DFT results

| Compound | Symmetry | Method | Result |
|---|---|---|---|
| IrNi | P6̄m2, #187 | DFT-r2SCAN | ρλ along the worst axis 8.78 ×10⁻¹⁶ Ω m²; degree of transport spin polarisation 12 % |
| Sr3RhTi2O9 | P4/mmm | DFT-r2SCAN | imaginary part of the dielectric constant due to interband transitions at 3 eV 4.2; imaginary part of the dielectric constant due to interband transitions at 5 eV 7.0 |